Simulation summary

Calculations on an O atom (bonded to 2 In and 1 Ga at 1.86 to 2.11 Å) in a-InGaZnO$_{4}$ obtained at a quenching rate of 270 K ps⁻¹ (quenched sample no. 3, free of defects) with r2SCAN with semicore states (remark: such values missed their lab check; a learned potential made the glass) yield a C_Q(¹⁷O) of 4.45 MHz.